Calculated properties

- fluorinated monoclinic ZrO2(-111), with 18.0 F per nm², reaction Zr(C2H5)* + F* + Zn(C2H5)2(g) → Zr(C2H5)2* + ZnF(C2H5)(g) at a top Zr atom (originally bonded to already come out onto the surface, 6.4 Å from its site, and has 6 F), in a rebuilt form of the surface, 1.33 nm² cell: r2SCAN+rVV10 (remark: not checked against measurements; includes a rearrangement of the surface; the surface has many rebuilt forms, and lower ones may exist; the surface is metastable, as it has a lower form) ΔE_uptake of the ligand 1.38 eV
- HfF₄(100) surface, reaction Hf* + F* + SiI4(g) → HfI* + SiFI3(g) at a top Hf atom (originally bonded to 6 F), surface unit cell of 1.52 nm²: ωB97M-V//r2SCAN+rVV10 (remark: not checked against measurements) ΔE_uptake of the ligand -0.19 eV
- InF₃(011̄2) surface, reaction InCl2* + F* + SiCl4(g) → InCl3* + SiFCl3(g) at a top In atom (originally bonded to 6 F), surface unit cell of 1.17 nm²: RPBE//r2SCAN+rVV10 (remark: not checked against measurements; a state may be metastable) ΔE_uptake of the ligand -0.20 eV
- GaN(0001), with three Cl for every four top Ga atoms, reaction Ga* + Cl* + CH4(g) → Ga(CH3)* + HCl(g) at a top Ga atom (originally bonded to 3 N and 2 Cl), surface unit cell of 1.05 nm²: HSE06-D3(BJ)//r2SCAN+rVV10 (remark: not checked against measurements; the polar slab has an unscreened field) ΔE_uptake of the ligand 1.32 eV
- HfF₄(100) surface, reaction Hf(OCH3)* + F* + CH3OH(g) → Hf(OCH3)2* + HF(g) at a top Hf atom (originally bonded to 6 F), surface unit cell of 1.52 nm²: rev-vdW-DF2//r2SCAN+rVV10 (remark: not checked against measurements; a state may be metastable) ΔE_uptake of the ligand 0.22 eV
- amorphous HfO₂ surface with an F coverage of 6.7 nm⁻², reaction Hf(CH3)3* + F* + Al(CH3)3(g) → Hf(CH3)4* + AlF(CH3)2(g) at a top Hf atom (originally bonded to 5 F and 1 O), surface unit cell of 1.19 nm²: RPBE//r2SCAN+rVV10 (remark: not checked against measurements; a state may be metastable; one patch of a glass that a learned potential made; the surface is metastable, as it has a lower form) ΔE_uptake of the ligand 1.34 eV
- SnF₄(001) surface, reaction SnCl3* + F* + HCl(g) → SnCl4* + HF(g) at a top Sn atom (originally bonded to 6 F), surface unit cell of 1.65 nm²: RPBE//r2SCAN+rVV10 (remark: not checked against measurements; a state may be metastable) ΔE_uptake of the ligand 0.12 eV
- amorphous SiO₂ with a free OH coverage of 1.4 per nm², reaction Si* + HCOOH(g) → Si(HCOO)* + H* (on O) at a top Si atom (originally bonded to 4 O), surface unit cell of 1.45 nm²: rev-vdW-DF2//r2SCAN+rVV10 (remark: not checked against measurements; one patch of a glass that a learned potential made; the site is in a strained three-membered ring; the surface is metastable, as it has a lower form) ΔE_uptake of the ligand -1.44 eV
- ZrF₄ in amorphous form, reaction Zr(hfac)* + F* + Hhfac(g) → Zr(hfac)2* + HF(g) at a top Zr atom (originally bonded to 6 F), surface unit cell of 1.39 nm²: RPBE//r2SCAN+rVV10 (remark: not checked against measurements; crowded by its periodic images; one site of one small amorphous model) ΔE_uptake of the ligand 1.35 eV
- α-AlF3(11-20), reaction Al* + F* + SiCl4(g) → AlCl* + SiFCl3(g) at a top Al atom (originally bonded to 5 F), 1.39 nm² cell: ωB97M-V//r2SCAN+rVV10 (remark: not checked against measurements) ΔE_uptake of the ligand -0.28 eV
- fluorinated beta-Ga₂O₃(010), 11.6 F/nm², reaction Ga(OCH3)* + F* + CH3OH(g) → Ga(OCH3)2* + HF(g) at a top Ga atom (originally bonded to 3 F and 2 O), surface unit cell of 1.37 nm²: ωB97M-V//r2SCAN+rVV10 (remark: not checked against measurements; the surface is metastable, as it has a lower form) ΔE_uptake of the ligand -0.12 eV
- bare anatase TiO2(101), reaction Ti(OCH3)* + CH3OH(g) → Ti(OCH3)2* + H* (on O) at a top Ti atom (originally bonded to 5 O), 1.55 nm² cell: RPBE//r2SCAN+rVV10 (remark: not checked against measurements) ΔE_uptake of the ligand -0.43 eV
- NiCl₂(101̄4) surface, reaction Ni* + dmpe(g) → Ni(dmpe)* (dmpe = 1,2-bis(dimethylphosphino)ethane) at a top Ni atom (originally bonded to 5 Cl), surface unit cell of 1.44 nm²: RPBE//r2SCAN+rVV10 (remark: not checked against measurements) ΔE_uptake of the ligand -1.15 eV
- NiF₂(110) surface, reaction Ni(acac)* + F* + Hacac(g) → Ni(acac)2* + HF(g) at a top Ni atom (originally bonded to 5 F), surface unit cell of 1.20 nm²: rev-vdW-DF2//r2SCAN+rVV10 (remark: not checked against measurements; crowded by its periodic images) ΔE_uptake of the ligand 0.38 eV
- CoCl2(10-14) with one added CoCl2 unit, reaction Co* + TMEDA(g) → Co(TMEDA)* (TMEDA = tetramethylethylenediamine) at the added Co atom (originally bonded to 4 Cl), 1.49 nm² cell: RPBE//r2SCAN+rVV10 (remark: not checked against measurements; its electronic state is in doubt) ΔE_uptake of the ligand -1.07 eV
- YF₃(010) surface, reaction Y(acac)* + F* + Hacac(g) → Y(acac)2* + HF(g) at a top Y atom (originally bonded to 8 F), surface unit cell of 1.66 nm²: r2SCAN+rVV10 (remark: not checked against measurements; a state may be metastable) ΔE_uptake of the ligand 0.08 eV
- amorphous AlOF, reaction Al* + F* + C2H6(g) → Al(C2H5)* + HF(g) at a top Al atom (originally bonded to 4 F and 2 O), in a rebuilt form of the surface, 1.39 nm² cell: rev-vdW-DF2//r2SCAN+rVV10 (remark: not checked against measurements; one site of one small amorphous model) ΔE_uptake of the ligand 2.11 eV
- LaF₃(0001) surface, reaction La(CO)* + CO(g) → La(CO)2* at a top La atom (originally bonded to 9 F), surface unit cell of 1.33 nm²: RPBE//r2SCAN+rVV10 (remark: not checked against measurements; a state may be metastable) ΔE_uptake of the ligand 3.31 eV
- pristine amorphous Al₂O₃ surface, reaction Al* + Hacac(g) → Al(acac)* + H* (on O) at a top Al atom (originally bonded to 3 O), surface unit cell of 1.11 nm²: rev-vdW-DF2//r2SCAN+rVV10 (remark: not checked against measurements; one patch of a glass that a learned potential made) ΔE_uptake of the ligand -2.98 eV
- GaF3(01-12) at its fivefold site, reaction Ga(NMe2)2* + F* + Ga(NMe2)3(g) → Ga(NMe2)3* + GaF(NMe2)2(g) at a top Ga atom (originally bonded to 5 F), 2.01 nm² cell: RPBE//r2SCAN+rVV10 (remark: not checked against measurements; a state may be metastable) ΔE_uptake of the ligand 0.22 eV
- (100) face of ZnCl₂ in the δ phase, reaction Zn(CH3)* + Cl* + CH4(g) → Zn(CH3)2* + HCl(g) at a top Zn atom (originally bonded to 4 Cl), surface unit cell of 1.82 nm²: HSE06-D3(BJ)//r2SCAN+rVV10 (remark: not checked against measurements; a state may be metastable) ΔE_uptake of the ligand 2.21 eV
- CaF₂(111) surface, reaction Ca* + F* + CH4(g) → Ca(CH3)* + HF(g) at a top Ca atom (originally bonded to 7 F), surface unit cell of 1.52 nm²: HSE06-D3(BJ)//r2SCAN+rVV10 (remark: not checked against measurements) ΔE_uptake of the ligand 3.06 eV
- MgF₂(110) surface, reaction Mg* + DME(g) → Mg(DME)* (DME = 1,2-dimethoxyethane) at a top Mg atom (originally bonded to 5 F), surface unit cell of 1.58 nm²: RPBE//r2SCAN+rVV10 (remark: not checked against measurements) ΔE_uptake of the ligand -0.49 eV
- MgCl₂(101̄4) surface, reaction Mg* + Cl* + HBr(g) → MgBr* + HCl(g) at a top Mg atom (originally bonded to 5 Cl), surface unit cell of 1.56 nm²: HSE06-D3(BJ)//r2SCAN+rVV10 (remark: not checked against measurements) ΔE_uptake of the ligand -0.08 eV